| formula | symmetry | method | formation energy [eV per atom] |
|---|---|---|---|
| tetragonal VSbO$_4$Se | No. 129 | r²SCAN+U+rVV10 | -1.5 |
| orthorhombic GaCo$_2$BiO$_5$ | No. 29 | r²SCAN+U+rVV10 | -1.5 |
| monoclinic GaFe$_7$Mn$_2$Ba$_2$O$_{16}$ | No. 7 | r²SCAN+U | -2.0 |
| orthorhombic Ru$_2$O$_3$ (ruthenium sesquioxide) | No. 60 | r²SCAN | -0.9 |